Simulation summary

formula; symmetry; system; functional; remark; ΔE_f [eV]
hexagonal Ge₃Ti₅; #193; point defect Nᵢ×, supercell of 32 atoms, under germanium-rich conditions; MACE-MPA-0 (machine-learned potential); -; -3.77
orthorhombic Si₄Ti₃V; #47; point defect Si_V×, relative to the pure elements, supercell of 32 atoms; PBEsol; -; 0.73
hexagonal Pb₃Y₅; #193; point defect V_Pb×, supercell of 32 atoms, under lead-rich conditions; PET-OMAD-S (machine-learned potential); -; 2.90
Li; Im-3m; neutral Li interstitial, 32-atom cell, from the pure elements; r2SCAN; -; 0.61
cubic K₂NbO₆Ta; #225; point defect V_K×, relative to the pure elements, supercell of 40 atoms; PBE; doubtful: it includes the strain energy of another functional's geometry; 4.27
Na2TaNbO6; R-3; neutral Na-on-Nb antisite, 40-atom cell, from the pure elements; PBEsol; -; 13.73
rhombohedral Pb₄Se₃Te; #166; point defect Se_Te×, relative to the pure elements, supercell of 32 atoms; r2SCAN; doubtful: it includes the strain energy of another functional's geometry; -0.42
tetragonal CuRh₂Se₄; #141; point defect V_Se×, relative to the pure elements, supercell of 28 atoms; PBEsol; -; 2.24